Simulation summary

crystal & system & functional & remark & result \\
\hline
pristine cubic TaN(100), distorted & reaction MoO2Cl2 → MoO2Cl* + Cl* at a full inhibitor layer of (dimethylamino)trimethylsilane (bound by SiMe3(NMe2) → SiC5H14N* + ½ H2; 1.9 per nm²), 1.54 nm² cell & r2SCAN+rVV10 & an unconfirmed saddle; its electronic state is in doubt; the ideal slab's distortion is peculiar to this cell & interatomic distance between the reacting molybdenum and chlorine atoms at the transition state 3.97 angstrom; interatomic distance between the reacting molybdenum and nitrogen atoms at the transition state 1.86 angstrom; interatomic distance between the reacting chlorine and tantalum atoms at the transition state 2.60 angstrom \\
clean W(110) & reaction MoCl5 → MoCl4* + Cl* at a full inhibitor layer of imidazole (bound by imidazole → C3H3N2* + ½ H2; 6.1 per nm²), 1.48 nm² cell & r2SCAN+rVV10 & the inhibitors move aside, over an unknown barrier & interatomic distance between the reacting molybdenum and chlorine atoms at the transition state 2.66 angstrom; interatomic distance between the reacting chlorine and tungsten atoms at the transition state 2.95 angstrom \\
TiN (100), bare & reaction MoO2Cl2 → MoO2Cl* + Cl* at a full inhibitor layer of benzaldehyde (bound by benzaldehyde → benzaldehyde*; 2.2 per nm²), less one molecule per cell,, 1.78 nm² cell & r2SCAN+rVV10 & - & interatomic distance between the reacting molybdenum and chlorine atoms at the transition state 4.36 angstrom; interatomic distance between the reacting chlorine and titanium atoms at the transition state 3.02 angstrom \\